{"formula": "bixbyite In2O3", "case": "bismuth on the indium site, charge +1, spin 1/2, on the In site with 6 O at a mean 2.19 Å, about C2 symmetry, nucleus: In with 6 O at 2.11 to 2.26 Å, 3.44 Å from the atom with the most spin, mean of 2 alike", "xc": "DD-PBE0 on HSE06 geometries", "remark": "the isotropic part lacks core polarization", "isotropic hyperfine coupling constant a_iso for ¹¹⁵In [MHz]": -13.7, "axial hyperfine parameter b for indium-115 (with A∥ = a + 2b) [MHz]": -0.38}